{"formula": "Ti2AgAl3", "sg": "Amm2", "case": "neutral Ag-on-Al antisite (site 2 of 3), 36-atom cell, from the pure elements", "xc": "PET-OMat-S (machine-learned potential)", "defect formation energy [eV]": 0.80}
{"formula": "rhombohedral Mg2Cd3S5", "sg": "R3m, rhombohedral", "case": "neutral S vacancy (V_S) (site 4 of 5), 30-atom host supercell, chemical potentials taken from the elemental phases", "xc": "r2SCAN meta-GGA", "defect formation energy [eV]": 3.38}
{"formula": "trigonal W3VS7Se", "sg": "P3m1, trigonal", "case": "neutral S vacancy (Vac_S) (site 6 of 7), 36-atom host supercell, chemical potentials taken from the elemental phases", "xc": "r2SCAN+D3(BJ)", "defect formation energy [eV]": 3.50}
{"formula": "hexagonal Sc2Ni12P7", "sg": "P-6, hexagonal", "case": "neutral Sc vacancy (V_Sc) (18-fold site), 42-atom host supercell, chemical potentials taken from the elemental phases", "xc": "r2SCAN-L", "remark": "doubtful: it includes the strain energy of another functional's geometry", "defect formation energy [eV]": 3.24}
{"formula": "tetragonal HfZr6In", "sg": "P4/mmm, tetragonal", "case": "neutral Zr vacancy (V_Zr) (next to 4 Hf and 8 Zr), 32-atom host supercell, chemical potentials taken from the elemental phases", "xc": "SevenNet-l3i5 (machine-learned potential)", "defect formation energy [eV]": 1.72}
{"formula": "monoclinic Ti5O", "sg": "C2/c, monoclinic", "case": "neutral interstitial O (O_i), 36-atom supercell, Ti-rich conditions", "xc": "HSE06 hybrid DFT", "remark": "doubtful: it includes the strain energy of another functional's geometry", "defect formation energy [eV]": 0.34}
{"formula": "Ti3CuAl2", "sg": "P2/m", "case": "neutral Al vacancy (site 2 of 3), 24-atom cell, from the pure elements", "xc": "HSE06 hybrid DFT", "remark": "doubtful: it includes the strain energy of another functional's geometry", "defect formation energy [eV]": 3.05}
{"formula": "InSe2", "case": "neutral Se vacancy (V_Se) (next to 3 In) in a sheet, 24-atom supercell, In-rich conditions", "xc": "DFT-LDA", "remark": "doubtful: it includes the strain energy of another functional's geometry", "defect formation energy [eV]": 1.32}